DFT results

With GGA-PBEsol, we obtain for NaLiTa2O6 (R3) (2 + 2 superlattice) a volume of 11.3 Å³/atom.

With BLYP, we obtain for LuLaBaO2 (Pmmn, orthorhombic) (SL with (m, n) = (2, 2)) a calculated Eg of 0.00 eV.